{"compound": "Al4Pd3Y2Mg", "space_group": "P-4m2, No. 115", "system": "V_{Pd}⁰ (8-fold site), 40-atom supercell", "method": "SOGGA11", "density of states within about 0.4 eV of the Fermi level [states/eV per atom]": 0.587}